Ge2ZrTiO6 in P4mm / GW (G0W0 from PBE) / calculated bandgap energy 2.3 eV
Zn5FeO6 in Cm / MACE-MPA-0 (machine-learned potential) / lowest zone-center optical phonon frequency (negative if imaginary) 79.93 cm⁻¹
W2S3Se in Pmm2 / GFN1-xTB (tight binding) / lowest zone-center optical phonon frequency (negative if imaginary) 22.96 cm⁻¹
manganese disulphide (MnS2) in Pnnm, ε = +1.5% along [100], all other strain components zero / PBE (remark: doubtful) / N(E) within ~0.2 eV of EF 0.237 states/eV per atom